MACE-MPA-0 (machine-learned potential) run on rhombohedral Ba1 Mg1 O8 Se2 in R-3, rhombohedral finished: shear modulus (VRH average) = 24.68 GPa, E_Hill = 61.86 GPa, elastic constant C11 = 98.88 GPa, elastic constant C12 = 31.00 GPa, elastic constant C13 = 27.51 GPa, elastic constant C33 = 41.79 GPa
PBEsol run on tetragonal Ba1 Be2 N2 in I4/mcm, tetragonal, neutral interstitial Be, 30-atom cell, from the pure elements finished: energy of formation = 2.51 eV
LDA run on rhombohedral As1 Li1 Sn1(10-11) surface in R-3m, rhombohedral, 14.4 Å film finished: E_vac − E_CBM = 3.41 eV
HSE06 run on tetragonal Ga4 Ir5 Nb1(110) surface in P4/mmm, tetragonal, 4.2 Å film finished: electron work function = 4.84 eV
r2SCAN run on tetragonal B2 Ir2 La1 N1 in I4/mmm, tetragonal finished: cell length a = 3.894 Å, c lattice constant = 10.12 Å
r2SCAN+rVV10 run on MoVSe2Te2 in Pm, sheet, 2 layers finished: magnetization M = 0.14 Bohr magnetons per atom
LDA run on BaMgAuAg in R3m, (11-20) surface, 7.1 Å film (remark: doubtful) finished: average DOS within approximately ±0.2 eV of the Fermi level = 0.476 states/eV per atom
OFR2 run on hexagonal GdInO3, Ag on the In site, 1 in 6 finished: net magnetic moment of the simulation cell (spin only) = 42.01 μ_B, maximum site-projected spin moment = 6.645 μ_B
PBEsol run on trigonal Ba1 O6 Ru1 V1 in P312, trigonal (remark: not the ground state) finished: lowest optical phonon frequency at Γ (imaginary shown as negative) = -115.7 cm-1
r2SCAN run on monoclinic Co1 Cu4 S7 Sn2 in C2, monoclinic (remark: not the ground state; doubtful: the gap is so narrow that the bands may be inverted) finished: hole effective mass m_h* harmonically averaged over directions = 0.180 m_e
HSE06 run on triclinic Au2 Bi2 Ge1(010) surface in P-1, triclinic, 6.0 Å film (remark: doubtful: it includes the strain energy of another functional's geometry) finished: surface formation energy = 0.31 J/m^2
HSE06 run on Au4 Pd1 Sc1, slab cut parallel to the (010) plane, about 9 Å thick (on the ordered crystal's own axes), with Ag for the outermost Au finished: average DOS within approximately ±0.2 eV of the Fermi level = 0.393 states/eV per atom
HSE06 run on cubic Ca1 Na1 P1(110) surface in F-43m, cubic, 19.0 Å film finished: surface formation energy = 0.63 J/m^2
PBEsol run on tetragonal Ba1 Ca1 Te2 in P4/mmm, tetragonal finished: atomic volume = 37.2 Å³ per atom
N12 run on orthorhombic Ge3 Ni2 Zr2(010) surface in Cmcm, orthorhombic, 8.5 Å film (remark: doubtful: it includes the strain energy of another functional's geometry) finished: surface formation energy = 1.14 J/m^2
HSE12 run on rhombohedral Al1 Cr3 Se8 Zn2 in R-3m, rhombohedral finished: magnetization M = 0.64 Bohr magnetons per atom
PBEsol run on Sc3GaO6 in R-3, Cd substituting for Sc, 1 in 12 finished: substitution energy E_sub = 8.17 eV
optB88-vdW run on cubic Cu1 Mg1 Pt1 Sc1 in F-43m, cubic, Ga on the Pt site, 1 in 8 finished: average DOS within approximately ±0.4 eV of the Fermi level = 0.534 states/eV per atom
HISS run on YWN3 in Pmc21, (010) surface, 11.8 Å film (remark: doubtful: it includes the strain energy of another functional's geometry) finished: surface formation energy = 1.08 J/m^2
MACE-MPA-0 (machine-learned potential) run on orthorhombic Ba1 O3 Ti1 in C222_1, orthorhombic, H on the O site (site 5 of 5), 1 in 18 finished: substitution energy E_sub = 4.10 eV
r2SCAN run on trigonal Ga2 Pt2 Rh1(0001) surface in P-3m1, trigonal, 10.4 Å film finished: average nearest-neighbor distance = 2.485 Å, distance between the top and bottom atomic planes of the slab = 8.293 Å, smallest interatomic separation = 2.421 Å
SCAN+rVV10 run on tetragonal Al2 Ge1 Se1 in I-42d, tetragonal, I on the Se site, 1 in 10 (remark: doubtful: it includes the strain energy of another functional's geometry) finished: substitution energy E_sub = 2.24 eV
rSCAN run on monoclinic Al1 Cs1 Se2(001) surface in C2/c, monoclinic, 11.1 Å film finished: ionisation energy = 5.38 eV
vdW-DF-cx run on tetragonal Al1 La1 Zn3(100) surface in I4mm, tetragonal, 8.6 Å film (remark: doubtful: it includes the strain energy of another functional's geometry) finished: surface formation energy = 1.59 J/m^2